Simulation summary

- Ge₂SiN₄ (space group I4̄2d), Al_Ge, 25% Al: DD-r2SCANH calculated occupied-unoccupied gap 0.000 eV, total magnetic moment per cell 1 μB, largest on-site spin moment 0.119 μB
- HfTiNbPd (space group P4mm): r2SCAN+D3(BJ)-ATM DOS within ~0.2 eV of E_F 0.831 states/eV per atom, average Fermi velocity 4.026 10⁵ m/s